Compound	Symmetry	System	Method	Result	observed
zinc-blende CuCl	F-43m	-	r2SCAN0	elastic stiffness c33 58.8 GPa; elastic stiffness c44 14.7 GPa; elastic stiffness c66 14.7 GPa	C44 = 13.6 GPa (nantokite)
monoclinic Na2Zn3(SeO3)4	C2/c	single point on the r2SCAN geometry	G₀W₀@HSE06	calculated bandgap 6.7 eV	-